DFT results

Within DFT-r2SCAN, Ca6Cu23 (Fm-3m) is found to have a mass per unit volume of 6.34 g/cm³, an energy above the convex hull of competing phases of 43 meV atom⁻¹, an energy of cohesion of 3.59 eV atom⁻¹ and a DOS at the Fermi level of 0.36 per eV per atom.

tungsten triboride (P-6m2) was studied in DFT-r2SCAN, where its bulk modulus equals 312 GPa.

Nd5NSe4 (R-3m) was studied in DFT-r2SCAN, where its average volume per atom equals 24.4 A^3/atom.

Within DFT-r2SCAN, Hf5ZrS8 (Cm) is found to have a total magnetic moment per atom of 0.00 μB/atom.

Within DFT-r2SCAN, Cs2Hg (P42/mnm) is found to have a total magnetic moment per atom of 0.00 μB/atom.

Within DFT-HSE06, In3BO6 (Pnma) is found to have a calculated energy gap of 3.27 eV.

Within DFT-r2SCAN, Zn15PdTe15 (Pmm2) is found to have a total magnetic moment per atom of 0.00 μB/atom.

The (0001) surface of B4As3S4 (P-3) was studied in r2SCAN+rVV10, where its γ_surf equals 0.11 J m⁻².

Within DFT-HSE06, Li7AlNb2O10 (P-1) is found to have a calculated lowest direct bandgap of 5.43 eV and a calculated E_gap with SO coupling of 5.37 eV.

Within DFT-r2SCAN, Ca2CuGa2P3 (P-6m2) is found to have a formation enthalpy of -0.87 eV atom⁻¹.

Within DFT-r2SCAN, the Mn4GeP (001) surface (Pnma) is found to have a vacuum work function of 4.23 eV.

Within r2SCAN+rVV10, Sc5SbTe5 (C2/m) is found to have an average volume per atom of 27.0 A^3/atom.

Within DFT-r2SCAN, Ca7H12Cl2 (P-6) is found to have a mass per unit volume of 2.20 g/cm³, an energy above the convex hull of competing phases of -6 meV atom⁻¹ and an energy of cohesion of 3.14 eV atom⁻¹.

Within DFT-r2SCAN, the ScTi5N4 (1-11) surface (P-1) is found to have a vacuum work function of 3.67 eV.

Sc3As2Se (Immm) was studied in DFT-PBEsol, where its formation enthalpy equals -1.56 eV atom⁻¹.

the ditantalum silicide (112) surface (I4/mcm) (slab: large) was studied in RPBE, where its H adsorption energy (RPBE) equals -1.12 eV.